Computed values

When platinum monogermanide (P3m1, No. 156) is calculated with PBEsol, the lowest zone-center optical phonon frequency (negative if imaginary) is 42.46 cm⁻¹.

We ran rev-vdW-DF2 on rhombohedral graphite (carbon) (R-3m, No. 166) (-2.4% biaxial strain in the (0001) plane) and found that its lowest zone-center optical phonon frequency (negative if imaginary) is 844.6 cm⁻¹.

When PbRhNb (F-43m, No. 216) is calculated with PBEsol, the lowest zone-center optical phonon frequency (negative if imaginary) is 162.5 cm⁻¹.

When Ca3BeO4 (I-42m, No. 121) is calculated with r²SCAN, the lowest zone-center optical phonon frequency (negative if imaginary) is 155.0 cm⁻¹, the mean high-frequency relative permittivity is 3.441, the long-wavelength index of refraction (isotropic average) is 1.855 and the double refraction (ne − no) is -0.027.